Simulation summary

compound; case; method; remark; result
amorphous InGaZnO4 of low density (5.53 g/cm³); "In atom (neighbours O at 2.10, 2.11 and 2.13 Å; nearest metal Zn at 3.08 Å; 2.24 Å from the defect) with the most spin in its sphere at an O vacancy holding one H (charge 0; as H on metal; the missing O was bonded to 1 In, 1 Ga and 2 Zn; nearest metals Ga at 1.9 Å, Zn at 2.0 Å, In at 2.2 Å, Zn at 2.7 Å and Ga at 3.5 Å)"; r2SCAN; "not checked against measurements; a learned potential made the glass; it may ionize in a larger cell; this method's Ga and In couplings were 30 to 70% too small in two measured radicals; the isotropic part lacks core polarization; this form is never the stable one in HSE06"; "Fermi contact term for ¹¹⁵In 6566 MHz; ¹¹⁵In hyperfine coupling tensor principal component (smallest in magnitude) 6486 MHz; intermediate-magnitude principal value of the ¹¹⁵In hyperfine tensor 6488 MHz; largest-magnitude principal value of the ¹¹⁵In hyperfine tensor 6725 MHz"
AlN(0001) with three NH2 and one NH3 per four surface Al atoms; reaction N-H* + HfI4 → N-HfI3* + HI, surface cell area 1.00 nm²; HSE06-D3(BJ)//r²SCAN+rVV10; "r2SCAN+rVV10 missed its lab check on barriers; the polar slab has an unscreened field"; "E_a from the adsorbed state 0.54 eV; E_TS − E(separated reactants) -1.81 eV"
Si(111) covered by 1 ML H (one per top Si atom); etch step (*Si)SiCl3 → *SiCl + SiCl2(g) (SiCl2 leaving), 1.15 nm² supercell; rev-vdW-DF2//r²SCAN+rVV10; r2SCAN+rVV10 missed its lab check on desorption; "overall reaction energy to the desorbed products 1.69 eV; energy change on desorption of the gaseous product 0.28 eV"
gas-phase reaction Al(NH2)3 → Al(NH2)2 + NH2; -; r²SCAN-D4//PBE0-D3(BJ); "not checked against measurements; a structure keeps a stray imaginary mode"; bond dissociation energy at 298 K (as an enthalpy) 422.6 kJ/mol